DFT results

1. In2GaAlN4 (P3m1): PBE0@PBE calculated smallest direct gap 1.939 eV
2. Al3NO3 (R-3m), -1% uniaxial strain along [0001]: PBE calculated smallest direct gap 4.110 eV
3. BN, two-dimensional structure: HSEsol calculated smallest direct gap 6.055 eV
4. luzonite Ga3AlAs4 (P-43m): RPBE+D4 calculated smallest direct gap 1.086 eV [lab value: Ga0.75Al0.25As (alloy, F-43m): band gap 1.81 eV (film, 300 K, direct, reflectivity)]
5. SiGe2N4 (P21/m), +1% biaxial strain in the (010) plane: HSE06@PBE calculated smallest direct gap 4.235 eV
6. Mg6SeTe5 (P3m1), +3.6% shear strain between [1-100] and [0001]: optB88-vdW calculated smallest direct gap 2.093 eV
7. SnSiO4 (Cmmm), on the lattice of GeSiO4: HSE06 calculated smallest direct gap 6.357 eV
8. zinc-blende ZrC (F-43m): HSE06 calculated smallest direct gap 1.207 eV